{"compound": "interstitial H atom near the interface of a SiO2 layer on Si(110)", "system": "1.3 Å from interface 1 on the amorphous SiO2 side, Fermi level at the Si VBM, H2 molecules as reference, 2 Si neighbours (q = +1), 1 Si neighbours (q = -1)", "method": "HISS", "remark": "one site in one model; its depth differs with its charge; not checked against measurements", "formation energy (charge +1) [eV]": 0.26}
{"compound": "Al(acac) adsorbed on Al/Cu-terminated η2-CuAl(001) (axes b < c < a)", "system": "acac: acetylacetonate", "method": "RPBE//rev-vdW-DF2", "remark": "the same calculation in rev-vdW-DF2 missed its lab check", "formation energy (against Al(s), CH4(g), H2O(g) and H2(g)) [eV]": 4.95}
{"compound": "interstitial Zn near the interface of amorphous HfO2 on amorphous InGaZn4O7", "system": "1.0 Å into the amorphous InGaZn4O7 from interface 2, bonded to 4 O at charge +2, Fermi level at the VBM of amorphous InGaZn4O7, against hcp Zn", "method": "r2SCAN", "remark": "one site in one model; includes a wider rearrangement of the stack; the defect moves or rebonds away from this site; not converged with the cell's size; not checked against measurements", "formation energy (charge +2) [eV]": -4.44}
{"compound": "interstitial hydrogen near the interfaces of SiO2 with the two polar faces of 4H-SiC (model 3)", "system": "2.0 Å into the amorphous SiO2 from interface 2, the C face, (000-1), of 4H-SiC against SiO2, bonded to 1 C at charge +1, bonded to 1 C at charge -1, Fermi level at the VBM of 4H-SiC, against H2 molecules", "method": "r2SCAN", "remark": "one site in one model; its depth differs with its charge; not checked against measurements", "formation energy (charge +1) [eV]": -0.20}
{"compound": "SiHI2 adsorbed on Sc/Si-terminated ScSi(010) (axes c < a < b)", "method": "rev-vdW-DF2", "remark": "this method missed its lab check; some starts fell apart, so it may be short-lived", "formation energy (against HI(g), SiH4(g) and H2(g)) [eV]": -3.90}
{"compound": "single O vacancy near where noncrystalline Al2O3 meets the (11-20) face of ZnO", "system": "0.6 Å into the ZnO from interface 2, at a site bonded to 1 Al + 3 Zn, Fermi level at the VBM of ZnO, against O2 molecules", "method": "HSE06", "remark": "one site in one model; not checked against measurements", "formation energy (charge +2) [eV]": -0.75, "formation energy (charge +1) [eV]": 1.98, "formation energy (charge 0) [eV]": 4.27}
{"compound": "C_i near the Al2O3/4H-SiC(0001) interface", "system": "3.1 Å into the amorphous Al2O3 from interface 1, the Si face, (0001), of 4H-SiC against Al2O3, bonded to 1 Al + 2 O at charge +2, bonded to 4 Al at charge -4, Fermi level at the VBM of 4H-SiC, against graphite", "method": "HSE06", "remark": "one site in one model; includes a wider rearrangement of the stack; the defect moves or rebonds away from this site; not converged with the cell's size; its depth differs with its charge; not checked against measurements", "formation energy (charge -4) [eV]": 11.37}
{"compound": "Hf(CH3O)(MeCp)2 adsorbed on Si-terminated HfSi(210) (axes b < c < a)", "method": "rev-vdW-DF2", "remark": "this method missed its lab check", "formation energy (against Hf(s), CH4(g), H2O(g) and H2(g)) [eV]": 8.61}
{"compound": "Ga-site vacancy close to the interface of SiO2 on the polar Al0.25Ga0.75N faces", "system": "5.8 Å into the Al0.25Ga0.75N from interface 1, the metal face, (0001), of Al0.25Ga0.75N against SiO2, at a site bonded to 4 N, Fermi level at the VBM of Al0.25Ga0.75N, against α-Ga", "method": "r2SCAN", "remark": "one site in one model; the defect moves or rebonds away from this site; not converged with the cell's size; an unsure charge correction; not checked against measurements", "formation energy (charge +4) [eV]": 6.91}
{"compound": "In on Al's site near the interface of amorphous Al2O3 on amorphous InGa3Zn2O8", "system": "1.4 Å into the amorphous Al2O3 from interface 1, at a site bonded to 4 O, Fermi level at the VBM of amorphous InGa3Zn2O8, against tetragonal In and fcc Al", "method": "HSE06", "remark": "one site in one model; a hybrid's energy for a metal is a doubtful reference; not checked against measurements", "formation energy (charge 0) [eV]": 3.80}
{"compound": "SiHI2 adsorbed on the Si-terminated Mo3Si(110) surface pre-covered by 14.8 F nm⁻²", "system": "lateral cell area: 1.35 nm²", "method": "optB88-vdW//rev-vdW-DF2", "remark": "the same calculation in rev-vdW-DF2 missed its lab check on clean surfaces; the surface itself rearranges; the layer rearranges into a higher form than its reference, and a lower one may exist; the layer has a lower arrangement that the search missed; may include a further rebuilding of the surface", "formation energy (against HI(g), SiH4(g) and H2(g)) [eV]": -1.69}
{"compound": "H_O (one H on an O site) in amorphous In-Hf-Zn oxide with In:Hf:Zn = 3:1:2", "system": "mean over sites, EF = E_CBM, vs. ½O2 and ½H2", "method": "r2SCAN", "remark": "a learned potential made the glass; not checked against measurements", "formation energy (charge +1) [eV]": 3.53}
{"compound": "a Ga vacancy near the interface of pseudomorphic Al0.5Ga0.5N on GaN(0001)", "system": "1.6 Å into the GaN from interface 2, the N face, (000-1), of GaN against Al0.5Ga0.5N, at a site bonded to 4 N, Fermi level at the VBM of GaN, against α-Ga", "method": "HSE06", "remark": "one site in one model; the defect moves or rebonds away from this site; not converged with the cell's size; a hybrid's energy for a metal is a doubtful reference; not checked against measurements", "formation energy (charge +3) [eV]": 5.37}
{"compound": "CH2CH2OH adsorbed on the (0001) face of ruthenium after preadsorption of 1.9 C5H4CH3 groups per nm²", "system": "lateral cell area: 1.59 nm²", "method": "r2SCAN+rVV10//rev-vdW-DF2", "remark": "the same calculation in rev-vdW-DF2 missed its lab check on clean surfaces", "formation energy (against CH4(g), H2O(g) and H2(g)) [eV]": 1.51}
{"compound": "one excess H₂O, molecular or hydrolysed into two hydroxyls, in a-InGaO (In:Ga = 2:1)", "system": "at a site beside a void where it rests at charge 0 as two hydroxyls, with O bonded to Ga at 2.05 Å, In at 2.15 Å, In at 2.35 Å, and O bonded to Ga at 2.10 Å, In at 2.13 Å, In at 2.23 Å, Fermi level at the conduction band minimum, against water vapour", "method": "HISS", "remark": "a learned potential made the glass; not checked against measurements, and a related check on crystals missed; without dispersion; one site in one model", "formation energy (charge 0) [eV]": -0.36}
{"compound": "interstitial O near the interface of amorphous HfO2 on amorphous Al2O3", "system": "1.7 Å into the amorphous Al2O3 from interface 1, bonded to 2 Al + 1 Hf at charge +2, bonded to 3 Al at charge -2, Fermi level at the VBM of amorphous HfO2, against O2 molecules", "method": "HISS", "remark": "one site in one model; includes a wider rearrangement of the stack; its depth differs with its charge; not checked against measurements", "formation energy (charge -2) [eV]": 6.06}